Calculated properties

compound & symmetry & case & theory & remark & DOS within ~0.4 eV of E$_{F}$ [states/eV per atom] \\
\hline
rhombohedral Pb$_{2}$PF & R$\bar{3}$m, no. 166 & substitutional sulfur impurity at the phosphorus site (S$_{\mathrm{P}}$), 25% S & DFT (r2SCAN) & doubtful & 0.197 \\
In2GaSb3 & P3m1 & - & PBE+D3(BJ) & doubtful & 0.052 \\